First-principles data

Ti3MnRh2 (space group P4/mmm), W substituting for Ti (14-fold site), 1 in 12; LDA (remark: doubtful: it includes the strain energy of another functional's geometry); energy of substitution 1.59 eV
Ga6N3P2As (space group No. 21), point defect Si_{P}, substitution level 1/4; r²SCAN+D4; calculated widest DOS gap near the Fermi level E_F 0.295 eV; calculated HOMO-LUMO energy gap ΔE_HL 0.000 eV
TiSn2TaSe6S2 (space group No. 6); r²SCAN+D3(BJ); ΔH_f -0.79 eV atom⁻¹
Cs2MgCl4 (space group I4/mmm), (001) surface, 8.4 Å film; HSE06; average distance from each atom to its closest neighbor 2.803 Å; height difference between the highest and lowest nuclei in the film 4.959 Å; shortest interatomic distance 2.480 Å